DFT results

Crystal & Symmetry & Case & Method & Remark & Result \\
\hline
MnInAl2Zn2S8 & No. 12 & - & PET-OMat-S (machine-learned potential) & - & energy of formation -0.80 eV per atom \\
Pt2Mg4YSr & No. 6 & - & r²SCAN+SOC & - & calculated band gap 0.00 eV \\
ReZnF6 & No. 148 & Ag_Zn center, site fraction 1/4 & HSE06 & doubtful: it includes the strain energy of another functional's geometry & substitution energy 3.90 eV \\
BaLaAl2Ge2 & P-3m1 & Ni substituting for Al, 1 in 8 & r2SCAN & - & lattice constant a 4.291 Å; lattice constant c 9.675 Å; mean distance from the doped site to its 3 nearest neighbours 2.366 Å; change in volume per atom -1.020 % \\